1. Mg<sub>2</sub>HgSe<sub>3</sub> (I-4m2): r2SCAN+rVV10 calculated direct band gap 1.52 eV
2. CaTiGeO<sub>5</sub> (C2/c): HSE06 hybrid DFT calculated direct band gap 4.52 eV, bandgap calculated with spin–orbit coupling (SOC) 4.47 eV
3. SrCaYRuO<sub>6</sub> (Pc): HSE06 hybrid DFT calculated direct band gap 2.83 eV
4. cubic BaTiO3 (Pm-3m): HSE06 hybrid DFT calculated direct band gap 3.30 eV, bandgap calculated with spin–orbit coupling (SOC) 3.20 eV [experimental value: band gap 3.41 eV (thermal gap from high-temperature equilibrium conductivity (above 600 C), conductivity minimum vs PO2)]
5. Ge<sub>2</sub>As<sub>2</sub>Te<sub>5</sub> (P-3m1): HSE06 hybrid DFT calculated direct band gap 0.52 eV, bandgap calculated with spin–orbit coupling (SOC) 0.22 eV
6. ZrSn2O6 (P-31m): HSE06 hybrid DFT calculated direct band gap 5.02 eV, bandgap calculated with spin–orbit coupling (SOC) 5.02 eV
7. HgCdTeSe (Cc): HSE06 hybrid DFT calculated direct band gap 0.66 eV, bandgap calculated with spin–orbit coupling (SOC) 0.46 eV
8. Pa<sub>2</sub>VS<sub>6</sub> (C2/m): r2SCAN+rVV10 calculated direct band gap 0.52 eV
9. Sn4(C2O4)(PO4)2 (P21/c): HSE06 hybrid DFT calculated direct band gap 3.29 eV, bandgap calculated with spin–orbit coupling (SOC) 3.29 eV
10. Ag<sub>2</sub>S<sub>3</sub> (Fdd2): HSE06 hybrid DFT calculated direct band gap 1.77 eV
11. wurtzite-derived Mg<sub>2</sub>SbN<sub>3</sub>: HSEsol calculated direct band gap 2.79 eV, density 4.45 g/cm³, energy relative to the most stable decomposition products 33 meV per atom
12. NaBiO<sub>2</sub> (C2/c): HSE06 hybrid DFT calculated direct band gap 1.88 eV, bandgap calculated with spin–orbit coupling (SOC) 1.94 eV
13. CuZn<sub>2</sub>AlSe<sub>4</sub> (I-4): HSE06 hybrid DFT calculated direct band gap 2.25 eV
14. ordered Ta<sub>0.5</sub>Nb<sub>0.5</sub>O<sub>2</sub> (I4<sub>1</sub>): HSE06 hybrid DFT calculated direct band gap 1.50 eV, bandgap calculated with spin–orbit coupling (SOC) 1.20 eV
15. MgZr(BO<sub>3</sub>)<sub>2</sub> (R-3): HSE06 hybrid DFT calculated direct band gap 6.19 eV
16. BaHf4N6 (Cmcm): HSE06 hybrid DFT calculated direct band gap 1.21 eV, bandgap calculated with spin–orbit coupling (SOC) 1.20 eV